First-principles data

[DFT-HSE06] monoclinic hafnium dioxide, Na_Hf defect, charge -2, spin 1/2, about C1 symmetry, nucleus: Hf with 7 O at 2.03 to 2.31 Å, 2.04 Å from the atom with the most spin (remark: this charge is never the stable one): N↑ − N↓ in the atom's Voronoi cell = -0.015 electrons, l = 0 projected spin population in the atom's PAW sphere = -0.001 electrons, local p-channel spin population (PAW-sphere projection) = -0.001 electrons, d contribution to the site's PAW-sphere spin magnetisation = -0.015 electrons
[r²SCAN on HSE06 geometries] diamond cubic Si [Fd-3m], Te on Si's site next to a vacancy of Si, charge +1, spin 1/2, about Cs symmetry, nucleus: Te with 3 Si at 2.59 to 2.60 Å, part of the defect, 3.74 Å from the atom with the most spin: N↑ − N↓ in the atom's Voronoi cell = 0.010 electrons
[r²SCAN on HSE06 geometries] 4H-carborundum [P6₃mc], W_Si defect, 4H polytype, charge +1, spin 1/2, on the quasi-cubic site of Si, about Cs symmetry, nucleus: Si with 4 C at 1.88 to 1.89 Å, 3.18 Å from the atom with the most spin: N↑ − N↓ in the atom's Voronoi cell = 0.025 electrons